First-principles data

Compound & Space group & Case & Theory & Remark & Substitution energy [eV] \\
\hline
Pd$_6$CuAs & #12 & Zn substituting for Cu ($\mathrm{Zn_{Cu}}$), 1 out of 4 & r²SCAN+SOC & doubtful: it includes the strain energy of another functional's geometry & -0.73 \\
TiNi4Al5 & P4/mmm & Ag substituting for Ni (site 2 of 2), 1 in 16 & r²SCAN+rVV10 & - & 1.78 \\
La2Cu2Ga & P4/mbm & Ge substituting for Ga, 1 in 6 & PBEsol & - & -0.36 \\
cubic spinel ZnGa$_2$O$_4$ & - & Zr substituting for Ga ($\mathrm{Zr_{Ga}}$), 1 out of 8 & r2SCAN & - & -1.45 \\
AgAlSiSe$_4$ & #82 & Zn substituting for Ag ($\mathrm{Zn_{Ag}}$), 1 out of 5 & r2SCAN & - & 0.97 \\
ordered Mg$_{0.875}$Zn$_{0.125}$O & #8 & F substituting for O ($\mathrm{F_{O}}$) (site 3 of 8), 1 out of 32 & r2SCAN & - & 1.09 \\
wurtz-stannite Cu$_2$CdSnS$_4$ & - & Bi substituting for Cd ($\mathrm{Bi_{Cd}}$), 1 out of 4 & LDA & doubtful: it includes the strain energy of another functional's geometry & 2.08 \\
Ba$_2$LaTaO$_6$ & #148 & Na substituting for Ta ($\mathrm{Na_{Ta}}$), 1 out of 4 & r2SCAN & - & 13.95 \\